Within MS-PBEl, Sn substituting for Zr in Y₃Zr₂N₄ (P3̄m1, no. 164) (site fraction 1/8) (remark: doubtful: it includes the strain energy of another functional's geometry) is found to have a substitution energy E_sub of 5.8 eV.
Hg substituting for Al (site 8 of 15) in Co₄Al₁₃ (Pnnm, no. 58) (site fraction 1/78) was studied in r²SCAN, where its substitution energy E_sub equals 1.4 eV.
Within GGA-PBEsol, Si substituting for Ge (site 2 of 3) in LaYRh₂Ge₄ (C2/m, no. 12) (site fraction 1/16) is found to have a substitution energy E_sub of 0.0 eV.
Within r2SCAN+rVV10, Br substituting for O (site 3 of 3) in Ba₂LaRuO₆ (P1̄, no. 2) (site fraction 1/18) (remark: not the ground state) is found to have a substitution energy E_sub of 2.7 eV.